Calculated properties

Task: estimate the ωB97M-V//r²SCAN+rVV10 result for the ligand transfer F* + BCl3 → Cl* + BFCl2, which hands Cl to a top Al atom (originally bonded to 6 F) on α-AlF3(01-12) at its sixfold site (1.92 nm² cell) (remark: r2SCAN+rVV10 missed its lab check on barriers; a lower path may exist; a more strongly bound state lies off this path).
Answer: effective barrier including desorption, defined as the largest rise from any state to a later state 0.82 eV

Q: What does r²SCAN+rVV10 on rescaled rev-vdW-DF2 geometries give for F diffusion away from the bulk at the Al-terminated NiAl(100) surface (1.5 F atoms/nm², from its most stable site up to 2.15 Å deep to that on the surface) (remark: not checked against measurements)?
A: The zero-point-exclusive overall barrier height is 0.63 eV.

Task: estimate the BEEF-vdW on rescaled rev-vdW-DF2 geometries result for inward diffusion of N at the W(110) surface (the most weakly bound atom of an adsorbed layer of 10.5 N atoms/nm² (6 per cell), with the others left on the surface, from its most stable site on the surface to that up to 2.15 Å deep) (remark: not checked against measurements; the saddle leads to a state with another adatom moved).
Answer: zero-point-exclusive overall barrier height 1.93 eV

Q: What does rev-vdW-DF2//r²SCAN+rVV10 give for the reaction O-H* + La(iPrCp)3 → O-La(iPrCp)2* + iPrCpH (first ligand exchange) on hydroxylated α-cristobalite SiO2(101) (single silanols, 4.9 OH/nm²) (1.63 nm² cell) (remark: r2SCAN+rVV10 missed its lab check on barriers; the path ends above the lowest product, and the step's own rise may be far lower)?
A: The overall barrier for reaction and desorption, taken as the largest uphill energy difference from any earlier to any later state is 1.23 eV.

Q: What does rev-vdW-DF2//r²SCAN+rVV10 give for the etch step *Ga + *OH + HCl(g) + H2O(g) → *Ga-Cl + H2O(g) + H2O(g) (HCl turning OH into H2O, with H2O as the proton's relay) on GaAs(110) with one OH on each top Ga and one H on each top As (1.35 nm² cell) (remark: not checked against measurements; a better way to the gas may need less; a higher saddle may lie on the way; a lower path may exist; the saddle covers only a later part of the step; the saddle may be that of another motion; the surface is metastable, as it has a lower form)?
A: The effective barrier including desorption, defined as the largest rise from any state to a later state is 1.25 eV.

Q: What does r²SCAN+rVV10 on rescaled rev-vdW-DF2 geometries give for F diffusion into the stepped Ir(211) surface (the most weakly bound atom of an adsorbed layer of 5.5 F atoms/nm² (4 per cell), with the others left on the surface, from its most stable site on the surface to that up to 2.15 Å deep) (remark: not checked against measurements; the saddle leads to a state with a displaced host atom)?
A: The zero-point-exclusive overall barrier height is 4.94 eV.

Q: What does RPBE//r²SCAN+rVV10 give for the reaction CH3(g) + H* → CH4(g) (abstraction by a radical) at a surface Ge atom on Ge(110):H (1.36 nm² cell) (remark: r2SCAN+rVV10 missed its lab check on barriers; no saddle was found)?
A: The energetic span of the reaction path, desorption included (largest rise from any state to a later one) is 0.04 eV.

Q: What does rev-vdW-DF2//r²SCAN+rVV10 give for the etch step *TiF2 + *F → TiF3(g) (the Ti is an adatom, and takes F from the terrace) on Ti(0001) with a terrace F coverage of 7.6 nm⁻² (1.19 nm² cell) (remark: not checked against measurements; a higher saddle may lie on the way; its electronic state is in doubt; r2SCAN+rVV10's magnetism here may be an artefact; the open-shell product is less sure)?
A: The effective barrier including desorption, defined as the largest rise from any state to a later state is 4.02 eV.